Computed values

We ran r²SCAN+rVV10 with HSE06 band edges on perovskite GdGaO$_3$(001)/tetragonal CuGaSe$_2$(110) (remark: 4f levels left out) and found that its VBO (GdGaO$_3$ relative to CuGaSe$_2$) is -2.81 eV and its CBO (GdGaO$_3$ relative to CuGaSe$_2$) is 1.65 eV.
When the β-(Al$_{0.25}$Ga$_{0.75}$)$_2$O$_3$/β-Al$_{0.5}$In$_{0.25}$Ga$_{1.25}$O$_3$ interface, pseudomorphic on β-Ga$_2$O$_3$($\bar{2}$01) is calculated with a dielectric-dependent hybrid + spin-orbit coupling, the CBO (β-Al0.5In0.25Ga1.25O3 relative to β-(Al0.25Ga0.75)2O3) is -0.0614 eV, the calculated E$_g$(β-(Al0.25Ga0.75)2O3) is 5.41 eV and the calculated E$_g$(β-Al$_{0.5}$In$_{0.25}$Ga$_{1.25}$O$_3$) is 5.18 eV.
When body-centered tetragonal In(101) grown on aragonite-type NdBO$_3$(011), fit 3 is calculated with r²SCAN+rVV10 (remark: this method failed a lab check: work of separation), the work of separation is 0.645 J/m².
When cubic PbTe(100) grown on cubic AlP(110) is calculated with r²SCAN+rVV10, the work of separation is 0.643 J/m², the minimum interfacial distance is 2.50 Å and the interfacial dipole shift is -0.845 eV.